First-principles data

| formula | space group | method | result |
|---|---|---|---|
| I1 Ni1 O6 Rb2 | #12 | r²SCAN | Rb 4p electron count per atom (filled states) 6.0; occupied Rb 4p band centre relative to the VBM -9.13 eV; Ni 3d electron count per atom (filled states) 8.1; occupied Ni 3d band centre relative to the VBM -2.37 eV; I 5p electron count per atom (filled states) 1.4; occupied I 5p band centre relative to the VBM -6.36 eV |
| La2 Sb2 Sc1 | #127 | r²SCAN+rVV10 | Sb 5s electron count per atom (filled states) 1.5; centroid of the occupied Sb 5s PDOS (E_F = 0) -9.57 eV; Sb 5p electron count per atom (filled states) 3.7; centroid of the occupied Sb 5p PDOS (E_F = 0) -2.88 eV |
| Ru1 Sc6 Sn2 | #189 | r²SCAN | Sc 3d electron count per atom (filled states) 1.8; centroid of the occupied Sc 3d PDOS (E_F = 0) -1.53 eV; Ru 4d electron count per atom (filled states) 7.5; centroid of the occupied Ru 4d PDOS (E_F = 0) -2.31 eV; Sn 5s electron count per atom (filled states) 1.4; centroid of the occupied Sn 5s PDOS (E_F = 0) -7.67 eV |
| Sc2Cu6Zn | P-3m1 | r²SCAN | Sc 3d electron count per atom (filled states) 1.9; centroid of the occupied Sc 3d PDOS (E_F = 0) -2.08 eV; Cu 3d electron count per atom (filled states) 9.7; centroid of the occupied Cu 3d PDOS (E_F = 0) -3.23 eV; Zn 3d electron count per atom (filled states) 9.9; centroid of the occupied Zn 3d PDOS (E_F = 0) -7.39 eV |
| Au2 Ba8 In1 N1 | #65 | r²SCAN | Ba 5p electron count per atom (filled states) 6.0; centroid of the occupied Ba 5p PDOS (E_F = 0) -14.48 eV; Au 5d electron count per atom (filled states) 9.9; centroid of the occupied Au 5d PDOS (E_F = 0) -4.80 eV; In 5s electron count per atom (filled states) 1.8; centroid of the occupied In 5s PDOS (E_F = 0) -5.08 eV |
| Ca4InGeN2 | Amm2 | r²SCAN | Ge 4p electron count per atom (filled states) 3.2; centroid of the occupied Ge 4p PDOS (E_F = 0) -1.93 eV; N 2p electron count per atom (filled states) 4.8; centroid of the occupied N 2p PDOS (E_F = 0) -1.28 eV |
| H8 N2 O13 P4 Ti1 | #2 | r²SCAN+rVV10 | N 2p electron count per atom (filled states) 4.2; occupied N 2p band centre relative to the VBM -6.16 eV; H 1s electron count per atom (filled states) 0.5; occupied H 1s band centre relative to the VBM -6.28 eV; Ti 3d electron count per atom (filled states) 1.9; occupied Ti 3d band centre relative to the VBM -3.87 eV |
| Mn3B7O13F boracite | - | r²SCAN+U | F 2p electron count per atom (filled states) 5.8; occupied F 2p band centre relative to the VBM -4.90 eV |
| As3 O9 Sc1 | #9 | r²SCAN | Sc 3d electron count per atom (filled states) 1.1; occupied Sc 3d band centre relative to the VBM -2.69 eV; As 4s electron count per atom (filled states) 0.5; occupied As 4s band centre relative to the VBM -8.69 eV; As 4p electron count per atom (filled states) 1.2; occupied As 4p band centre relative to the VBM -4.73 eV |
| Na2HfSnS4 | P2/m | r²SCAN | Hf 5d electron count per atom (filled states) 2.6; Sn 5s electron count per atom (filled states) 1.9; occupied Sn 5s band centre relative to the VBM -5.72 eV; Sn 5p electron count per atom (filled states) 1.6; S 3p electron count per atom (filled states) 4.8; occupied S 3p band centre relative to the VBM -3.85 eV |
| K3Ce2PaSe6 | C2/m | r²SCAN+rVV10 | Pa 5f electron count per atom (filled states) 1.9; centroid of the occupied Pa 5f PDOS (E_F = 0) -1.12 eV; Se 4p electron count per atom (filled states) 4.8; centroid of the occupied Se 4p PDOS (E_F = 0) -3.79 eV |
| Ni15 O16 | #166 | r²SCAN+U | Ni 3d electron count per atom (filled states) 8.2; centroid of the occupied Ni 3d PDOS (E_F = 0) -3.16 eV; O 2p electron count per atom (filled states) 5.2; centroid of the occupied O 2p PDOS (E_F = 0) -3.68 eV |